{"compound": "aqueous Si-H bond oxidation with AcOOH as the oxidant in the Si(GeH3)(SiH3)(OH)-H cluster used to model SiGe", "system": "with 3 more explicit water molecules and 1 mol dm⁻³ etchant, oxidation in more than one step, not the most favourable route found", "method": "PBE0-D3(BJ)/SMD//B3LYP-D4", "remark": "this method missed its lab check", "Gibbs energy of activation at 25 °C taken as the largest increase from the reactants or any preceding minimum [kJ/mol]": 86.4}